First-principles data

Compound; Symmetry; System; Method; Remark; Result
S6 Ta1 W2; Cm, #8; +1.6% uniaxial strain along [010], other dimensions held; DFT-LDA; -; average DOS within approximately ±0.2 eV of the Fermi level 0.293 states/eV per atom
C3 Ge3 Si4; Cm, #8; at 12 GPa; MN15-L; doubtful: the k-mesh, or the interpolation on it, may be too coarse; average DOS within approximately ±0.2 eV of the Fermi level 0.119 states/eV per atom
C4 Co4 Pb1 Sr1; I422, #97; -; HSE06 hybrid DFT; -; average DOS within approximately ±0.2 eV of the Fermi level 0.284 states/eV per atom
Ag1 Pt5; P4/mmm, #123; -; WC+SOC; -; average DOS within approximately ±0.2 eV of the Fermi level 1.320 states/eV per atom
YPt2Al; P63/mmc; -; DFT (PBEsol); -; "average DOS within approximately ±0.2 eV of the Fermi level 0.522 states/eV per atom; G_VRH 53.05 GPa; Hill-averaged Young's modulus 141.6 GPa; second-order elastic constant C11 220.0 GPa; second-order elastic constant C12 133.2 GPa; second-order elastic constant C13 96.79 GPa"
Ga1 Rh2 W1; I4/mmm, #139; -; TPSS; -; "average DOS within approximately ±0.2 eV of the Fermi level 0.758 states/eV per atom; average Fermi velocity 3.155 10⁵ m/s"
AlWTiHf2N5; Imm2; -2% uniaxial strain along [010]; HLE17; -; average DOS within approximately ±0.2 eV of the Fermi level 0.435 states/eV per atom
ZrHfSiGe; Pmmm; -; r2SCAN meta-GGA; -; "average DOS within approximately ±0.2 eV of the Fermi level 0.362 states/eV per atom; average Fermi velocity 5.026 10⁵ m/s"
Ca2 Cu1 Ge2; C2/m, #12; -0.5% uniaxial strain along [100]; r2SCAN meta-GGA; -; "average DOS within approximately ±0.2 eV of the Fermi level 0.302 states/eV per atom; energy relative to the unstrained structure 0.226 meV/atom; σ_uniaxial (tensile > 0) -0.507 GPa"
Ag2 Ca1; Imma, #74; +2% biaxial strain in the (001) plane, other dimensions held; DFT (PBEsol); -; "average DOS within approximately ±0.2 eV of the Fermi level 0.387 states/eV per atom; energy relative to the unstrained structure 6.132 meV/atom; mean in-plane normal stress in the tension-positive convention 2.154 GPa"
Cr1 Mn1 Pt6; P4/mmm, #123; -; r2SCAN meta-GGA; -; "average DOS within approximately ±0.2 eV of the Fermi level 1.041 states/eV per atom; electron spin polarization in an energy window around EF 45.84 %; maximum local spin moment 4.150 μB"
EuOF; R-3m; -; DFT (PBEsol); -; "average DOS within approximately ±0.2 eV of the Fermi level 1.571 states/eV per atom; electron spin polarization in an energy window around EF 100 %; maximum local spin moment 6.021 μB"
Ir1 Sn1; R-3m, #166; -; DFT (PBEsol); -; "average DOS within approximately ±0.2 eV of the Fermi level 0.638 states/eV per atom; average Fermi velocity 5.188 10⁵ m/s; G_VRH 52.01 GPa; Hill-averaged Young's modulus 142.3 GPa; total energy with respect to the P63/mmc structure 295.6 meV/atom; νH 0.368"
Al1 Cd1 Zr2; P4/mmm, #123; -; DFT-LDA; -; "average DOS within approximately ±0.2 eV of the Fermi level 0.673 states/eV per atom; average Fermi velocity 3.897 10⁵ m/s"
C1 Lu2 S1; R-3m, #166; -; DFT-LDA; -; average DOS within approximately ±0.2 eV of the Fermi level 0.074 states/eV per atom
Re1 S2 Se4 W2; P3m1, #156; -; r2SCAN+rVV10; -; average DOS within approximately ±0.2 eV of the Fermi level 0.238 states/eV per atom
Co1 Gd1 Pb5; P4/mmm, #123; -1% biaxial strain in the (001) plane; HSE06 hybrid DFT; -; "average DOS within approximately ±0.2 eV of the Fermi level 0.484 states/eV per atom; electron spin polarization in an energy window around EF -13.40 %; maximum local spin moment 7.210 μB; energy relative to the unstrained structure 1.083 meV/atom; mean in-plane normal stress in the tension-positive convention -0.659 GPa"
Co4 Cu3 Ni1; R-3m, #166; -; r2SCAN meta-GGA; -; "average DOS within approximately ±0.2 eV of the Fermi level 0.827 states/eV per atom; electron spin polarization in an energy window around EF -64.57 %; maximum local spin moment 1.879 μB"
Hg1 V1; Pm-3m, #221; -; r2SCAN meta-GGA; not the ground state; "average DOS within approximately ±0.2 eV of the Fermi level 1.598 states/eV per atom; average Fermi velocity 2.803 10⁵ m/s; electron spin polarization in an energy window around EF 72.39 %; maximum local spin moment 2.367 μB"
Os6BSi2; P-62m; on the lattice of Fe6BSi2; AM05; -; average DOS within approximately ±0.2 eV of the Fermi level 0.630 states/eV per atom
Ba2 Bi1 Cu4 Sn3; P-4m2, #115; -2% biaxial strain in the (100) plane; DFT (PBEsol); doubtful; average DOS within approximately ±0.2 eV of the Fermi level 0.531 states/eV per atom
Mo1 Nb2 Ru1; P4/mmm, #123; -; TPSS; -; average DOS within approximately ±0.2 eV of the Fermi level 0.474 states/eV per atom
Nb2 Ru3 Ti3; Cmmm, #65; +4.5% shear strain between [010] and [100]; r2SCAN meta-GGA; -; "average DOS within approximately ±0.2 eV of the Fermi level 0.705 states/eV per atom; energy relative to the unstrained structure 6.594 meV/atom; τ_shear 3.062 GPa"
Co1 Pd1 V6; Pm-3, #200; -; OFR2; -; average DOS within approximately ±0.2 eV of the Fermi level 1.305 states/eV per atom